Calculated properties

TiAg2In (space group F-43m, cubic) | DFT (PBEsol) | B0 114 GPa
CdNb2O6 (cadmium metaniobate) (space group C2/m, monoclinic) | r2SCAN meta-GGA | mean atomic volume 13.4 Å³/atom
Zn2InPN4 (space group I-4, tetragonal) | TASK | conduction-band effective mass 0.27 m_0
beta-PbO2 (space group P42/mnm), -1.2% biaxial strain in the (100) plane | HSE12s | computed band gap 0.89 eV; vs experimental value: unstrained PbO2 (β, P42/mnm): optical gap = 1.7 eV
TiHf2Ga (space group P4/mmm, tetragonal), in the unit cell of TiNb2Ga | HSE06 hybrid DFT (remark: doubtful) | mean magnitude of the group velocity on the Fermi surface 2.792 10⁵ m/s
Y6Al2CrN3 (space group C2/m, monoclinic) | PET-OMat-S (machine-learned potential) (remark: not the ground state) | B0 74 GPa
TiNiGe (space group Pnma, orthorhombic), uniaxially strained by +2% along [010], zero transverse strain | MACE-MPA-0 (machine-learned potential) | strain energy per atom 3.885 meV/atom | applied uniaxial stress (σ > 0 for tension) 4.339 GPa
BaSnN2 (space group I-42d, tetragonal) | DFT (PBEsol) (remark: without LO-TO splitting) | highest Γ-point phonon frequency 659 cm⁻¹
In4NSbPAs (space group Cm, monoclinic), ε_[010] = +1.5%, uniaxial | DFT (PBEsol) | lowest optical phonon frequency at Γ (imaginary shown as negative) 37.19 cm⁻¹
Ga3AlN4 (space group R3m), +1.6% uniaxial strain along [11-20], other dimensions held | DFT (PBEsol) | lowest optical phonon frequency at Γ (imaginary shown as negative) 103.3 cm⁻¹
ScRuCo2C (space group P4/mmm, tetragonal), +2% equibiaxial strain in (001) | PET-OMat-S (machine-learned potential) | strain energy per atom 11.49 meV/atom | half-trace of the in-plane stress tensor (compression negative) 7.419 GPa
Hf8CoRhZn2 (space group I4/mmm, tetragonal) | DFT (PBEsol) | B0 134 GPa
Mg2STe (space group R3m), +1.5% biaxial strain in the (0001) plane | DFT (PBEsol) | lowest optical phonon frequency at Γ (imaginary shown as negative) 60.11 cm⁻¹ | directionally averaged lattice thermal conductivity κL at 300 K 8.727 W m⁻¹ K⁻¹ | lattice thermal conductivity κ⊥ (normal to c) at 300 K 9.688 W m⁻¹ K⁻¹ | c-axis κ_lat at 300 K 6.806 W m⁻¹ K⁻¹ | isotropic average of the lattice thermal conductivity tensor at 300 K in the absence of isotopic disorder 9.116 W m⁻¹ K⁻¹
FrRb3TeSe (space group I2_12_12_1, orthorhombic) | HSE06 hybrid DFT | computed band gap 2.33 eV
Hf3NbBi2P2 (space group P3m1, trigonal) | PET-OMAD-S (machine-learned potential) | mean atomic volume 20.3 Å³/atom
Ge2As2Te5 (space group P-3m1, trigonal) | DFT-LDA | lowest optical phonon frequency at Γ (imaginary shown as negative) -49.74 cm⁻¹
RhAsS (space group P2_13, cubic) | PET-MAD-S 1.6 (machine-learned potential) | directionally averaged lattice thermal conductivity κL at 300 K 31.08 W m⁻¹ K⁻¹ | isotropic average of the lattice thermal conductivity tensor at 300 K in the absence of isotopic disorder 31.16 W m⁻¹ K⁻¹
Sc2Y (space group P6/mmm, hexagonal) | DFT (PBEsol) (remark: doubtful) | basal-plane resistivity due to electron-phonon scattering at 300 K 80.72 micro-ohm cm | 300 K lattice-scattering resistivity along c 68.98 micro-ohm cm | electron-phonon coupling strength λ 0.714 | conduction-electron mean free path at 300 K 1.491 nm
WRu2Ni (space group P4/mmm, tetragonal) | MACE-MPA-0 (machine-learned potential) | B0 317 GPa
Cu2Au2SnPbO4 (space group C2, monoclinic) | r2SCAN meta-GGA | B0 64 GPa
ordered In0.25Al0.75Sb0.25As0.75 (space group P3m1, trigonal), in the unit cell of GaAl3SbAs3 | r2SCAN meta-GGA (remark: without LO-TO splitting) | highest Γ-point phonon frequency 401 cm⁻¹
Al2SiTe (space group I-42d), +1.5% shear strain between [001] and [100] | TM | strain energy per atom 0.685 meV/atom | shearing stress (τ) 0.566 GPa
CdPb2Se3 (space group P-3m1, trigonal), in the unit cell of MgPb2Se3 | r2SCAN meta-GGA | mean nearest-neighbor separation 2.947 Å | ⟨d⟩ from the Cd site to its 6 NNs 2.858 Å
ordered PbS0.25Se0.5Te0.25 (space group R3m, rhombohedral), +3% equibiaxial strain in (11-20) | GFN1-xTB (tight binding) (remark: without LO-TO splitting) | highest Γ-point phonon frequency 267 cm⁻¹
lithium niobate-type zinc metagermanate | HSE12s | computed minimum direct band gap 4.170 eV
Ti2RuCu (space group Fm-3m, cubic) | r2SCAN meta-GGA | intrinsic resistivity at 300 K 28.1 micro-ohm cm
Ba4N2HCl (space group R-3m) | DFT (PBEsol) | elastic stiffness coefficient c13 24.91 GPa | elastic stiffness coefficient c33 66.02 GPa | elastic stiffness coefficient c44 21.06 GPa | νH 0.285 | polycrystalline longitudinal sound velocity 3.620 km/s | shear sound speed (polycrystalline) 1.985 km/s
beta-cristobalite-type germanium dioxide (space group I-42d, tetragonal) | DD-RSH-CAM | computed minimum direct band gap 8.829 eV; vs experimental value: GeO2 (rutile, P42/mnm): optical gap = 5.35 eV (direct-allowed transition)
ordered Mg1.5Zn0.5GeO3 (space group Pm, monoclinic), in the unit cell of Mg3Sn2ZnO6 | HSE06+BSE | Eb (lowest direct exciton) 0.604 eV | lowest optically allowed excitonic transition energy 3.006 eV | refractive index n at 589 nm with electron-hole interaction 2.355
TiSiO4 (titanium orthosilicate) (space group F-43m, cubic) | DFT-LDA | formation energy from the elements -3.10 eV/atom
ordered AlAs0.2Sb0.8 (space group R3m, rhombohedral), uniaxially strained by +3% along [1-100], zero transverse strain | PET-OMat-S (machine-learned potential) (remark: without LO-TO splitting) | highest Γ-point phonon frequency 339 cm⁻¹
PbCdSn2TeSe3 (space group Pmmm, orthorhombic) | DFT (PBEsol) | mean density of states in a window of roughly ±0.4 eV centred on EF 0.114 states/eV per atom | arithmetic mean of the Voigt and Reuss shear moduli 25.92 GPa | E_Hill 67.30 GPa | highest Gamma-point phonon wavenumber of the calculated cell 135.3 cm⁻¹ | PbCdSn2Se4–PbCdSn2Te4 mixing energy (Pmmm endmembers as reference) 11.20 meV/atom | νH 0.298